DFT results

tetragonal Ba4PbO5 (I4) by TM -> calculated energy gap 2.2 eV
CuAu-ordered CuAlS2, external pressure of 9 GPa by sX-LDA -> calculated energy gap 2.8 eV [experiment: CuAlS2 (chalcopyrite, I-42d) at ambient pressure: band gap = 3.49 eV (300 K, direct, electroreflectance)]
Li2YO6I (R-3), at 4 GPa by WC -> calculated energy gap 3.0 eV
4H-ZnS, +1.6% uniaxial deformation along [0001] by HSE -> calculated energy gap 3.3 eV [experiment: unstrained ZnS (4H, P63mc): band gap = 3.85 eV]
tetragonal YTiPO (P4/nmm), in the YRuPO lattice by HSE -> calculated energy gap 0.0 eV
tetragonal Sr2NaLaIr (P4/mmm), in the Sr2CaLaIr lattice by HSE -> calculated energy gap 0.0 eV
CaC2-III (C2/m) by DD-r2SCANH -> calculated energy gap 4.6 eV
orthorhombic ordered Cd0.75Hg0.25S (Amm2) by HSE -> calculated energy gap 1.6 eV